Computed values

Formula, System, Method, Minimum principal value of the onsite force-constant tensor Φii of the potassium atom [eV/Å²], on-site IFC of K (intermediate axis) [eV/Å²], on-site force constant of K along the stiffest direction [eV/Å²]
4H-silicon carbide, "K_Si defect, 4H polytype, quasi-cubic (k) Si site, charge +1, 2 unpaired electrons", DFT-r2SCAN, 9.7, 9.7, 10.2